| Crystal | Symmetry | Functional | Mean distance from P to its 8 nearest neighbours [Å] |
|---|---|---|---|
| Ba2Mg2AsPO | Cmcm | DFT-HSE06 | 3.036 |